| Compound | Space group | Case | Functional | Remark | Result | experiment |
|---|---|---|---|---|---|---|
| MoGaO4 | I4_1md | - | r²SCAN+U | - | volume 10.6 Å³ per atom | - |
| GaIn3Fe3MnO12 | C2/c | - | r²SCAN+U | - | bulk modulus 184 GPa | - |
| Cr2Si | P-62m | spin-restricted | r²SCAN | - | density 6.25 g/cm³; cohesive energy 3.83 eV/atom; states at Fermi level 0.758 per eV per atom | - |
| SrSbAs2 | C2/m | (001) surface | r²SCAN+rVV10 | - | work function 2.97 eV | - |
| Fe8Ge2Si9 | Cmmm | - | r²SCAN | - | density 6.22 g/cm³; energy above competing phases 107 meV/atom; cohesive energy 4.73 eV/atom; states at Fermi level 0.21 per eV per atom | - |
| WCaSrO5 | P2_12_12_1 | - | r²SCAN | - | density 5.70 g/cm³; cohesive energy 6.24 eV/atom | - |
| (110)-oriented Fe2TaC surface | I4/mmm | - | r²SCAN | - | work function 4.52 eV | - |
| Y3Fe4Ni2Ge6 | I4/mmm | - | r²SCAN | - | formation energy -0.55 eV per atom | - |
| Al4BeRh5 | P4/mmm | - | the RPA on formation and cohesion (on r²SCAN's orbitals) | - | formation energy by the RPA -1.04 eV per atom; cohesive energy by the RPA 5.47 eV per atom | - |
| CoFeSc | Imma | - | r²SCAN | - | largest atomic moment 2.65 μB; magnetisation 0.84 T; size of the spin polarisation at Fermi level 32 %; lead of parallel spins over the best other order 165 meV per magnetic atom | - |
| VTiO3 | R3c | - | r²SCAN+U | - | calculated least direct gap 1.11 eV | - |
| Ni8Ba7KO24 | P-6m2 | double counting: following, bands: r2scan, kelvin: 600 | r²SCAN+DMFT at 600 K, paramagnetic | - | paramagnet's gap by DMFT 0.0 eV; mass enhancement by DMFT 1.03; electronic heat capacity coefficient γ by DMFT, per formula unit 76.7 mJ/(mol K²); paramagnet's largest lasting local moment along one axis by DMFT 0.05 μB; largest instantaneous local moment along one axis by DMFT 1.17 μB | - |
| HfScYSe5 | C2/m | - | r²SCAN+rVV10 | - | magnetic moment 0.00 μB per atom | - |
| V3O4 | C2/c | - | r²SCAN+U | - | density 4.72 g/cm³; energy above competing phases 23 meV/atom | - |
| Ge2WO5 | P2_1/c | - | r²SCAN | - | formation energy -1.58 eV per atom | - |
| FeCoSb | F-43m | - | r²SCAN | - | density 8.15 g/cm³; energy above competing phases 139 meV/atom; cohesive energy 4.01 eV/atom; states at Fermi level 0.21 per eV per atom | - |
| VAlFeO5 | C2/c | - | r²SCAN+U | not an altermagnet | spin polarisation of a current along its best direction 0.00 %; largest altermagnetic splitting 0.00 eV; mean altermagnetic splitting 0.000 eV | - |
| cobalt bromide | Ibam | - | r²SCAN+U | - | largest atomic moment 2.59 μB; magnetisation 0.00 T; lead of parallel spins over the best other order -39.7 meV per magnetic atom | CoBr2 (hexagonal, P-3m1): ordered moment 2.8 μB (for Co, neutron diffraction) |
| W2LaN3 | P4/mmm | - | r²SCAN | - | formation energy -0.90 eV per atom | - |
| (11-2)-oriented VLiTe2 surface | C2/m | - | r²SCAN | - | surface energy 0.32 J/m² | - |
| BeAu5VSb3 | Pmm2 | - | r²SCAN+rVV10 | - | density 12.02 g/cm³; energy above competing phases 67 meV/atom; cohesive energy 3.68 eV/atom; states at Fermi level 0.36 per eV per atom | - |
| Pt2Co3O7 | P3 | - | r²SCAN | - | density 9.58 g/cm³; energy above competing phases 94 meV/atom; cohesive energy 4.76 eV/atom; states at Fermi level 0.28 per eV per atom | - |
| Sb2SiS6 | C2 | - | r²SCAN+rVV10 | - | volume 25.6 Å³ per atom | - |
| HgGeSb2 | I-42d | - | r²SCAN+rVV10 | - | magnetic moment 0.00 μB per atom | - |